Computed values

cubic V6PdSn (Pm-3) / r2SCAN / electrons per atom (filled shells, V 3d): 4.0 / band centre from the Fermi level (filled shells, V 3d): -1.52 eV / electrons per atom (filled shells, Pd 4d): 9.1 / band centre from the Fermi level (filled shells, Pd 4d): -4.08 eV / electrons per atom (filled shells, Sn 5s): 1.3 / band centre from the Fermi level (filled shells, Sn 5s): -8.80 eV
orthorhombic CsUTiTe5 (Pmma) / r2SCAN+rVV10 / electrons per atom (filled shells, Cs 5p): 6.0 / band centre from the Fermi level (filled shells, Cs 5p): -8.83 eV / electrons per atom (filled shells, U 6d): 2.6 / electrons per atom (filled shells, U 5f): 3.0 / band centre from the Fermi level (filled shells, U 5f): -0.71 eV / electrons per atom (filled shells, Ti 3d): 2.8
RuIr3Cu2B3 (Amm2) / r2SCAN / electrons per atom (filled shells, B 2p): 2.4 / band centre from the Fermi level (filled shells, B 2p): -4.95 eV
rhombohedral BaLa2Ir (R3m) / r2SCAN / electrons per atom (filled shells, Ir 5d): 8.0 / band centre from the Fermi level (filled shells, Ir 5d): -2.80 eV
YTi3Fe8 (R3m) / r2SCAN / electrons per atom (filled shells, Y 4d): 2.6 / band centre from the Fermi level (filled shells, Y 4d): -2.42 eV / electrons per atom (filled shells, Ti 3d): 2.9 / band centre from the Fermi level (filled shells, Ti 3d): -1.96 eV / electrons per atom (filled shells, Fe 3d): 6.8 / band centre from the Fermi level (filled shells, Fe 3d): -2.61 eV
RbTbTe2 (R-3m) / r2SCAN+rVV10 / electrons per atom (filled shells, Rb 4p): 6.0 / band centre from the valence band top (filled shells, Rb 4p): -11.19 eV / electrons per atom (filled shells, Tb 5d): 1.8 / electrons per atom (filled shells, Te 5s): 1.7 / band centre from the valence band top (filled shells, Te 5s): -10.06 eV / electrons per atom (filled shells, Te 5p): 4.8
monoclinic Np(SO4)2 (C2/m) / r2SCAN+U / electrons per atom (filled shells, O 2p): 4.8 / band centre from the valence band top (filled shells, O 2p): -2.96 eV
cubic Nb3Cu3C (Fd-3m) / r2SCAN / electrons per atom (filled shells, Nb 4d): 4.2 / band centre from the Fermi level (filled shells, Nb 4d): -2.58 eV / electrons per atom (filled shells, Cu 3d): 9.7 / band centre from the Fermi level (filled shells, Cu 3d): -3.08 eV / electrons per atom (filled shells, C 2p): 3.2 / band centre from the Fermi level (filled shells, C 2p): -4.40 eV